Computed values

An O atom (bonded to 1 In and 2 Ga; 3.58 Å from the defect) at an O vacancy (charge 0; the missing O was bonded to 1 In and 2 Ga; nearest metals Ga at 1.7 Å, In at 1.9 Å, Ga at 2.4 Å, In at 3.3 Å and Ga at 3.4 Å) in melt-quenched amorphous InGaZnO₄ (quench rate 3 K/ps) was studied in r²SCAN (remark: such values missed their lab check; a learned potential made the glass), where its ¹⁷O quadrupolar coupling constant C_Q equals 4.44 MHz and its EFG asymmetry parameter η equals 0.12.